Formula; System; Method; Remark; Energy of the transition state less that on the clean surface, both relative to the gas [eV]
*Ir(CH₂CHCH₂)₃ → *Ir(CH₂CHCH₂)₂(CH₂CCH₂) + *H on CH₂CHCH₂*-precovered Ir(111), 1.9 CH₂CHCH₂* nm⁻²; 1.61 nm² cell; r2SCAN+rVV10//rev-vdW-DF2; "the same calculation in rev-vdW-DF2 missed its lab check on clean surfaces' barriers; it binds differently on the clean surface"; 0.28
surface reaction HCHO* → CH₂* + O* on the (0001) face of ruthenium at an initial methylcyclopentadienyl (MeCp) coverage of 1.9 nm⁻²; 1.59 nm² cell; rev-vdW-DF2; "this method missed its lab check on clean surfaces' barriers; the clean surface's cell may differ in width"; -0.05
surface reaction MoOCl₃(ads) + Si(ads) → MoOCl₂(ads) + SiCl(ads) on Mo(110) bearing 10.7 preadsorbed Si per nm²; 1.12 nm² cell; RPBE//rev-vdW-DF2; the surface itself rearranges; 1.85
O₂* splitting into 2 O* on Rh(211) precovered with 1.7 hfac per nm²; 1.78 nm² cell, hfac: hexafluoroacetylacetonate; optB88-vdW//rev-vdW-DF2; "the same calculation in rev-vdW-DF2 missed its lab check on clean surfaces' barriers; the layer has a lower arrangement that the search missed; the search may have missed a lower arrangement of the layer; the clean surface's cell may differ in width"; 0.18